Computed values

Calculations on Zr2CN in P4/mmm, #123 (+2.4% biaxial strain in the (001) plane) with SevenNet-l3i5 (machine-learned potential) yield an energy relative to the unstrained cell of 20.59 meV/atom and a mean in-plane stress, positive in tension of 10.14 GPa.
Calculations on ordered Hg0.5Zn0.5S in P3m1, #156 (-3.6% biaxial strain in the (0001) plane, other dimensions held) with LDA yield an energy relative to the unstrained cell of 28.65 meV/atom and a mean in-plane stress, positive in tension of -6.340 GPa.